DFT results

Ba6AuP3 in #11 by r2SCAN+rVV10 shifted to the HSE06 gap -> long-wavelength limit of the optical refractive index n∞ 4.91, electronic contribution to the dielectric constant 24.1, index of refraction at 589 nm 3.01, long-wavelength Δn 2.106, birefringence at 589 nm 0.603, direct absorption edge (α = 1 μm⁻¹) 0.31 eV
LaYPtZn in Amm2 by r2SCAN meta-GGA -> reflection dip wavelength λ_dip 500 nm, reflectance R(λ_dip) 39 %
Ag2ZnAlF7 in Imma by r2SCAN meta-GGA -> absolute value of the nuclear quadrupole coupling constant of aluminum 1.48 MHz, highest nuclear quadrupole resonance frequency of aluminum 0.440 MHz
InBrF2 in #12 by r2SCAN+rVV10 shifted to the HSE06 gap -> direct absorption edge (α = 1 μm⁻¹) 4.41 eV, theoretical E_onset − Eg 0.27 eV, direct absorption edge (α = 10 μm⁻¹) 5.81 eV, direct absorption coefficient at 589 nm 0.00 per μm, maximum theoretical PV efficiency for a 0.5-micrometer-thick absorber (direct absorption only) 0.0 %
BaSrAm2O6 in #11 by r2SCAN meta-GGA -> absolute value of the nuclear quadrupole coupling constant of strontium 47.8 MHz, highest nuclear quadrupole resonance frequency of strontium 7.95 MHz
La3Pt4Sb4 in #71 by r2SCAN meta-GGA -> n(Sb 5s) per atom summed over filled states 1.5, centre of gravity of the occupied Sb 5s states with respect to the Fermi energy -10.33 eV, n(Sb 5p) per atom summed over filled states 3.5, centre of gravity of the occupied Sb 5p states with respect to the Fermi energy -3.80 eV
Hf4AgIn in #65 by r2SCAN meta-GGA -> real part of the relative permittivity at 633 nm 0.02, imaginary part of the relative permittivity at 633 nm 24
AgBiPtS3 in P212121 by r2SCAN meta-GGA -> E(VB) − E(VB−1) 0.14 eV
LiTlF4 in I41/a by HSE06 hybrid DFT -> theoretical smallest direct band-gap energy Eg,dir 4.95 eV, theoretical band gap in the presence of spin-orbit coupling 4.74 eV, theoretical minimum direct band gap with spin-orbit coupling 4.93 eV
C12H18N4NiO3 in #2 by r2SCAN+rVV10 -> mean atoms-in-molecules (AIM) charge on N -1.24 e, mean atoms-in-molecules (AIM) charge on H 0.12 e, mean atoms-in-molecules (AIM) charge on Ni 0.96 e, mean atoms-in-molecules (AIM) charge on C 0.47 e, mean atoms-in-molecules (AIM) charge on O -1.25 e
Ti8MnSi2 in Immm by r2SCAN meta-GGA -> D(EF) 0.67 per eV per atom
MgZr2Ir2 in P4/mbm by r2SCAN meta-GGA -> formation energy per atom -0.75 eV atom⁻¹
Sr3Zn8In3 in #71 by r2SCAN meta-GGA -> L* value 88, a* coordinate in CIELAB color space -1, b* 2, C*ab 2
TiAgB in #166 by r2SCAN meta-GGA -> ωp 2.47 eV, √⟨v_F²⟩ 2.62 ×10⁵ m/s, ρλ 23.1 ×10⁻¹⁶ Ω m², ħω_p,min 2.15 eV, max. plasma freq. 2.61 eV, ρ × λ (best axis) 21.2 ×10⁻¹⁶ Ω m²
Na2Co(PO4)F in #176 by r2SCAN+U -> DOS effective mass md* of the conduction band 45 m_e, conduction-band effective DOS at room temperature 7.7e+21 cm^-3, energy separation to the next conduction band of the same spin 0.00 eV, hole effective mass 8.6 m_e, density-of-states mass md* for holes 9.7 m_e, VB effective density of states at room temperature 7.5e+20 cm^-3
Sc2HfRh3 in #123 by r2SCAN meta-GGA -> real part of the relative permittivity at 633 nm -3.5, imaginary part of the relative permittivity at 633 nm 10
NiAsO2 in #1 by r2SCAN+U -> electron effective mass 1.90 m_e
Ni5RuPt6 in #71 by r2SCAN meta-GGA -> magnetic polarization J 0.58 T, spin polarization at EF -37 %
Rb4PoSe in #123 by r2SCAN+rVV10 shifted to the HSE06 gap -> RI at 589 nm (polarization ⊥ c) 2.05, refractive index nc at 589 nm 2.06
NaMnVO4 in Pnma by r2SCAN+U -> magnetic moment per atom 0.00 μB per atom
Mo2Rh5Pt5 in #12 by r2SCAN meta-GGA -> n(Mo 4d) per atom summed over filled states 5.0, centre of gravity of the occupied Mo 4d states with respect to the Fermi energy -3.49 eV, n(Rh 4d) per atom summed over filled states 8.2, centre of gravity of the occupied Rh 4d states with respect to the Fermi energy -3.06 eV, n(Pt 5d) per atom summed over filled states 8.8, centre of gravity of the occupied Pt 5d states with respect to the Fermi energy -3.92 eV
SrPtCd in #62 by r2SCAN meta-GGA -> C11 101 GPa, C12 45.9 GPa, C13 43.5 GPa, C22 90.1 GPa, C23 66.3 GPa, C33 100 GPa
Ba2ScRuO6 in Fm-3m by r2SCAN meta-GGA -> n(Ba 5p) per atom summed over filled states 5.9, DOS-weighted average of E − E_VBM over occupied Ba 5p states -10.94 eV, n(Sc 3d) per atom summed over filled states 1.3, DOS-weighted average of E − E_VBM over occupied Sc 3d states -3.24 eV, n(Ru 4d) per atom summed over filled states 5.6, DOS-weighted average of E − E_VBM over occupied Ru 4d states -4.27 eV
Sr4Pd3Ga in #25 by r2SCAN meta-GGA -> mean atomic volume 28.6 A^3/atom